crystal	space group	case	method	remark	result
Bi3AsTe3(010) slab	P2_1/m	4.3 Å thick film	GGA-PBEsol	-	average nearest-neighbor distance ⟨dNN⟩ 2.811 angstrom; vertical distance between the film's topmost and bottommost nuclei 3.001 angstrom; shortest interatomic distance 2.736 angstrom
BeCd3Te4	I-42m	Au at the Cd position (site 1 of 2), 1 in every 15 substituted	r²SCAN	doubtful: the moment doesn't fit the electron count, so bands are partly filled on this k-mesh	net spin magnetisation per cell 0.751 Bohr magnetons; maximum site-projected spin moment 0.136 Bohr magnetons